Crystal	Symmetry	Case	Functional	Result
Ag2Al	P2/m, no. 10	Hg-on-Ag substitution (Hg(Ag)) (next to 10 Ag and 2 Al), 1-in-16 replacement	OFR2	density of states within about 0.4 eV of the Fermi level 0.256 states/eV per atom
cubic BaFeO3	-	Lu-on-Ba substitution (Lu(Ba)), 1-in-8 replacement	r²SCAN	density of states within about 0.4 eV of the Fermi level 0.195 states/eV per atom; net spin moment of the cell 31.97 μB; largest spin moment on one atom 3.439 μB
ZrNi2Si2	I4/mmm, no. 139	(100) slab, 5.6 Å thick film	r²SCAN	surface energy 2.4 J/m²
NbVW	Imma, no. 74	neutral vanadium monovacancy (v(V)), 36 atoms per supercell	SOGGA11	density of states within about 0.4 eV of the Fermi level 0.750 states/eV per atom